1. cubic CuNiSb (space group #216): MS1 theoretical VBM–CBM gap 0.0 eV